Simulation summary

Within r²SCAN-D4//PBE0-D3(BJ), the gas-phase reaction Bi(NEtMe)3 → Bi(NEtMe)2 + NEtMe (remark: not checked against measurements) is found to have a bond dissociation enthalpy at 298 K of 167.6 kJ/mol.
A H–C defect pair (Hᵢ–C_Si) in Si-I (lowest-energy structure taken separately for each charge) was studied in HSE06, where its transition level above the valence band top at a hydrostatic volume change of -1.5% (0/-1) equals 1.072 eV, its transition level above the valence band top at a hydrostatic volume change of +1.5% (0/-1) equals 1.107 eV, its transition level above the valence band top at -1% strain under uniaxial stress along [110] in the most favourable orientation (0/-1) equals 0.992 eV and its transition level above the valence band top at +1% strain under uniaxial stress along [110] in the most favourable orientation (0/-1) equals 1.038 eV.
HF₂⁻-mediated Hf–O bond scission in the HfO₂ model cluster Hf(OH)₃-OHf(OH)₃ in water (1 further explicit water, etchant at 1 mol/L, a path on which the metal first binds the new group) was studied in ωB97M-V/SMD//B3LYP-D4 (remark: this method missed its lab check; the change with temperature is unreliable; the metal has fewer neighbors than in many solids, so may react far more easily than its film; the metal may hold too few waters; with so few waters the separated reactants lie too high, so the etchant seems too reactive; ωB97M-V's barriers on metals are below measured ones; forms with a further bridge, which can be much lower, were left out), where its Gibbs energy barrier at 80 °C (largest rise from the reactants or any minimum reached first) equals 64.3 kJ/mol and its log10 of the Eyring rate per bond in s⁻¹ (80 °C, 1 mol/L of etchant) equals 3.4.
w-Al₀.₆₇Sc₀.₃₃N:La with La at 16.7% of cation sites (Al₂₄Sc₁₆La₈N₄₈ SQS (one configuration), (0001) film strained biaxially by +1%, homogeneous +P to -P or reverse switching through the layered hexagonal structure) was studied in LDA (remark: the same calculation in r2SCAN+rVV10 missed its lab check; real films switch at far lower fields), where its intrinsic coercive field from the path's steepest slope (forward) equals 18.8 MV/cm and its intrinsic coercive field from the path's steepest slope (backward) equals 24.9 MV/cm.
Within PW6B95-D3(BJ)//ωB97X-D3(BJ), the bimolecular gas-phase insertion step SiH₂ + SiH₄ → Si₂H₆ is found to have a reaction enthalpy at 298 K of -232.4 kJ/mol.
A C atom (in C4H10Ga; bonded to 3 H and C; C-C 1.52 Å) of reacted GaEt3 (split into C4H10Ga (on W) and C2H5 (on W)) on clean W(110) (surface concentration Γ = 0.88 nm⁻²) was studied in PBEsol ΔSCF on r²SCAN+rVV10 geometries (remark: not checked against measurements; other products may be lower), where its core-level C 1s binding-energy shift (relative to C bonded to 3 H and C in gaseous GaEt3, after adding the adsorbate-free surface's work function) equals -0.81 eV.
Within r²SCAN on r²SCAN+rVV10 geometries, WSe₂ (2H polytype, P63/mmc) containing 6.7×10²⁰ As atoms per cm³ on 2.08% of its Se lattice sites (layered bulk, periodic dopants (q = 0), undoped r2SCAN+rVV10 cell, w/o SOC) (remark: not checked against measurements) is found to have a band velocity relative to the undoped band's (corrected for the array's band folding, at the Fermi surface) of 0.96, a spectral weight kept by the unfolded band (at the Fermi surface) of 83 %, a share of the band on As (at the Fermi surface) of 3.8 % and a share of the band on the replaced atom before doping (at the Fermi surface) of 0.5 %.
Within r²SCAN+rVV10, CH₂ on clean α-Al₂O₃(0001) (molecular adsorption, coverage 0.73 nm⁻²) is found to have a net Bader charge on the adsorbate of -0.24 e, a vacuum level shift on adsorption of 0.03 eV and a magnitude of the adsorbate's Hirshfeld spin moment of 0.00 μB.
An O atom (bonded to 1 In and 2 Zn; 3.44 Å from the defect) at an O vacancy holding one H (charge -1; as H on metal; the missing O was bonded to 1 Ga and 2 Zn; nearest metals Zn at 1.6 Å, Ga at 1.6 Å, Zn at 2.2 Å, Zn at 2.6 Å and In at 3.3 Å) in non-crystalline In–Ga–Zn oxide with [In]:[Ga]:[Zn] = 2:1:1 was studied in LAK on r²SCAN geometries (remark: such values missed their lab check; a learned potential made the glass; the structure isn't a minimum in HSE06; it may ionize in a larger cell; metals trap two of the electrons, and in HSE06 such forms are almost never as stable as charge +1), where its quadrupole coupling C_Q of ¹⁷O equals 4.37 MHz.
Within PBEsol, (Gd, Ta) co-doped anatase TiO₂ (1 Gd_Ti + 1 Ta_Ti in 8 f.u.) (energetically preferred among sampled configurations, mechanically free) (remark: the same calculation in r2SCAN+rVV10 missed its lab check; these methods wrongly put other TiO2 phases below rutile) is found to have an energy relative to the rutile phase of -79.8 meV per formula unit.
A vacancy–Si defect pair (VGa–SiGa) in β-Ga₂O₃ (at the lowest point of the migration energy curve) was studied in PBEsol (remark: depends on the cell's size; a rival form or path lies close; not checked against measurements), where its relaxation volume (charge -2, Fermi level at the valence band top) equals -4.1 Å³ and its relaxation volume (charge -2, Fermi level at the conduction band bottom) equals -18.7 Å³.
dissociative electron capture by ZnH(SH) in the gas phase giving ZnH + SH⁻ was studied in B2GP-PLYP-D3(BJ)//ωB97X-D3(BJ) (remark: not checked against measurements), where its thermochemical threshold energy at 0 K equals 1.44 eV.
An O atom (bonded to 2 In and 2 Zn at 1.96 to 2.49 Å) in InGaZnO₄ in the amorphous phase (defect-free, melt-quenched sample 3) was studied in r²SCAN with semicore states (remark: such values missed their lab check; a learned potential made the glass), where its quadrupole coupling C_Q of ¹⁷O equals 3.88 MHz.
Within ωB97M-V//ωB97X-D3(BJ), gaseous MoF2Cl3⁻ (triplet, anion of: trichlorodifluoromolybdenum) (remark: the singlet is spin-contaminated, so the true gap is probably about twice this) is found to have an electronic energy of the singlet relative to the triplet of 0.32 eV.
Randomly placed Rh vacancies in RhSi (Pnma) (12.0 per 100 lattice sites, or 24% of the Rh sites) was studied in r²SCAN on PBEsol geometries, where its rough share of the projected density of states at the Fermi level (on Si) equals 18 % and its rough share of the projected density of states at the Fermi level (on Rh) equals 82 %.
Within RPBE//rev-vdW-DF2, the loss of one Cl atom from adsorbed SiCl₃ to the Mo(321) surface, leaving SiCl₂* and Cl* (remark: a reactant or product has no intact minimum; further bonds break past the saddle) is found to have an activation barrier from the adsorbed reactant of 0.07 eV.
gaseous CHBr3 (name: tribromomethane) was studied in binary-encounter-Bethe (BEB) theory on Hartree-Fock orbitals with an ωB97M-V threshold (remark: not checked against measurements), where its total electron-impact ionization cross section at 100 eV equals 12.8 Å², its total electron-impact ionization cross section at 200 eV equals 9.69 Å², its total electron-impact ionization cross section at 500 eV equals 5.47 Å² and its total electron-impact ionization cross section at 1000 eV equals 3.26 Å².
Within ωB97M(2)//PBE0-D3(BJ), the gas-phase reaction SiEtCl3 → SiCl3 + Et is found to have a bond dissociation enthalpy at 298 K of 387.7 kJ/mol.
monoclinic (P21/c) Hf0.5Zr0.5O2 with Gd on 6.25% of the cation sites and F on 3.12% of the anion sites (stress-free, one quasi-random Hf15Zr15Gd2O62F2 cell) was studied in PBEsol (remark: not checked against measurements), where its shortest edge of the pseudocubic cell equals 5.147 Å, its middle edge of the pseudocubic cell equals 5.211 Å and its longest edge of the pseudocubic cell equals 5.308 Å.
Within ωB97M-V/C-PCM//B3LYP-D4, the aqueous cleavage of the Ge-N bond of Ge(OH)3-NH2 (a cluster model of the oxidised surface of a nitride of Ge) by HCl (3 further explicit waters, etchant at 1 mol/L, its parts already together, associative path) (remark: this method missed its lab check) is found to have a Gibbs energy barrier at 25 °C (largest rise from the reactants or any minimum reached first, even off the path) of 36.4 kJ/mol and a log10 of the Eyring rate per bond in s⁻¹ (25 °C, 1 mol/L of preassociated etchant) of 6.4.
Within ωB97M-V/SMD//B3LYP-D4 with 12 explicit outer waters, the aqueous equilibrium [In(HSO4)(H2O)5]²⁺ ⇌ [In(SO4)(H2O)5]⁺ + H⁺ (ligand, in any protonation state: sulfate) (remark: this method missed its lab check; the method's mean absolute error on like measurements is 1.6 log units) is found to have a pKa at 25 °C of -4.5 and a standard Gibbs energy of reaction at 25 °C of -25.5 kJ/mol.
the abstraction Al(CH₃)₃(g) + OH(g) → Al(CH₂)(CH₃)₂(g) + H₂O(g) was studied in r²SCAN-D4//ωB97X-D3(BJ), where its reaction enthalpy at 298 K equals -84.3 kJ/mol.
An In atom (bonded to 5 O and 1 H; to 5 O without the defect; 1.79 Å from the defect) at an O vacancy holding two H (charge 0; as two H on metals; the missing O was bonded to 2 In, 1 Ga and 1 Zn; nearest metals In at 1.6 Å, Ga at 1.8 Å, Zn at 2.7 Å, In at 3.3 Å and Ga at 3.8 Å) in non-crystalline In–Ga–Zn oxide with [In]:[Ga]:[Zn] = 1:3:2 was studied in r2SCAN (remark: not checked against measurements; a learned potential made the glass; the structure isn't a minimum in HSE06; includes a lasting rearrangement of the glass; with the core hole its sign may differ), where its initial-state In 1s binding-energy shift (relative to its element's mean in the defect-free film) equals 0.27 eV and its initial-state In 1s binding-energy shift (relative to the same atom without the defect) equals 0.08 eV.
Within r²SCAN+rVV10, (001)-oriented polar orthorhombic ZrO₂ (space group Pca2_1) between short-circuited (110)-oriented molybdenum electrodes (4 cation planes thick, bcc Mo strained to fit the film, abrupt single-domain model, polarization counted from cubic fluorite, polarity named as it started, at the interface that the polarization points away from) (remark: not checked against measurements; the film didn't stay uniform, so its phase and any polarization are only the starting ones; the film reconstructed here) is found to have an areal density of contacts from the film's O to the electrode's Mo of 18.8 per nm², a shortest length of contacts from the film's O to the electrode's Mo of 2.08 Å, a mean length of contacts from the film's O to the electrode's Mo of 2.18 Å, an areal density of contacts from the film's Zr to the electrode's Mo of 27.5 per nm², a shortest length of contacts from the film's Zr to the electrode's Mo of 2.91 Å and a mean length of contacts from the film's Zr to the electrode's Mo of 3.43 Å.
Ga-for-W substitution in a freestanding 2H-phase WS₂ monolayer was studied in HSE06 (remark: the spin is unsure; such sites, shapes and spins missed their lab check), where its net spin moment (charge +1) equals 2 μB, its net spin moment (charge 0) equals 3 μB and its net spin moment (charge -1) equals 2 μB.
the reaction Ni(CH3CH(CH2)NCHCHNCH(CH3)CH3)(iPr-dad)* → Ni(iPr-dad)* + CH3CH(CH2)NCHCHNCH(CH3)CH3* on Ni-terminated δ-Ni2Si(100) (axes b < a < c) (iPr-dad: 1,4-diisopropyl-1,4-diazabutadiene) was studied in r²SCAN+rVV10//rev-vdW-DF2 (remark: the same calculation in rev-vdW-DF2 missed its lab check; the barrier may be too low, as DFT didn't follow the whole path), where its activation barrier from the adsorbed reactant equals 0.44 eV.
A substitutional Ta atom (TaAl) in fcc Al was studied in r2SCAN (remark: the same calculation in PBEsol missed its lab check), where its isotropic principal value of the elastic dipole (positive if it expands the crystal) equals 0.9 eV.
Within HSE06 on r²SCAN geometries, a Zn atom (neighbours O at 1.88, 2.00 and 2.01 Å; H at 1.65 Å; nearest metal Zn at 2.70 Å; 1.65 Å from the defect) at interstitial H (charge -1; as H on metal; nearest metals Zn at 1.6 Å, In at 1.9 Å, Zn at 2.7 Å, Zn at 2.8 Å and Zn at 2.8 Å) in amorphous In-Zn-O with In:Zn = 1:2 (remark: such values missed their lab check; a learned potential made the glass; the structure isn't a minimum in HSE06; usually not the lowest form at this charge) is found to have a quadrupole coupling C_Q of ⁶⁷Zn of -20.5 MHz and a field-gradient asymmetry η of 0.52.
Within r2SCAN, antipolar orthorhombic (Pbca) HfO2 with Ce on 6.25% of the cation sites (clamped to the polar phase's (111) plane at +3% biaxial strain, in its own lowest orientation, one quasi-random Hf30Ce2O64 cell) (remark: not checked against measurements) is found to have a shortest edge of the pseudocubic cell of 5.116 Å, a middle edge of the pseudocubic cell of 5.144 Å and a longest edge of the pseudocubic cell of 5.314 Å.
the gas-phase dissociation SiMe2(iPr)⁻ → SiMe(iPr)⁻ + CH3 was studied in ωB97M-V//ωB97X-D3(BJ) (remark: not checked against measurements), where its dissociation energy at 0 K equals 3.20 eV.
The reaction O-H* + Hf(NMe2)4 → O-Hf(NMe2)3* + HNMe2 (Hf(NMe2)4 = tetrakis(dimethylamido)hafnium) at a full inhibitor layer of ethanol (bound by EtOH + OH* → C2H5O* + H2O; 3.4 per nm²), less one molecule per cell, on a-MoO₃ with 4.1 OH/nm² (Mo native oxide model) (cell footprint 1.46 nm², gas pressure set to 10 Pa) was studied in transition-state theory on HSE06-D3(BJ)//r²SCAN+rVV10 (remark: not checked against measurements; a structure isn't fully relaxed; from a constrained structure, not a true saddle; its electronic state is in doubt; may be too low, as electrons probably enter the slab's coarsely sampled conduction band; one patch of a glass that a learned potential made; the true top may be higher; with estimated vibrations), where its log10 of the net rate per site in s⁻¹, ignoring competing reactions (150 °C) equals 4.1, its log10 of the net rate per site in s⁻¹, ignoring competing reactions (250 °C) equals 4.1 and its log10 of the net rate per site in s⁻¹, ignoring competing reactions (350 °C) equals 4.0.
Within r²SCAN+rVV10, the reaction C3H9OSi* + H2O → C3H10OSi + OH* at a full inhibitor layer of (dimethylamino)trimethylsilane (bound by SiMe3(NMe2) + H* → SiC3H9* + C2H7N; 3.0 per nm²) on monoclinic ZrO₂(1̄11), hydroxylated (4.5 bridging OH per nm²) (1.33 nm² surface unit cell) is found to have a H-O distance at the transition state (a bond that the reaction forms) of 1.25 Å, a O-Zr distance at the transition state (a bond that the reaction forms) of 2.27 Å, a O-H distance at the transition state (a bond that the reaction breaks) of 1.19 Å, a O-Zr distance at the transition state (a bond that the reaction breaks) of 2.85 Å, a lower bound on the transition state's imaginary frequency of 639 cm-1 and a zero-point correction to the transition-state energy (relative to the separated reactants) of 0.02 eV.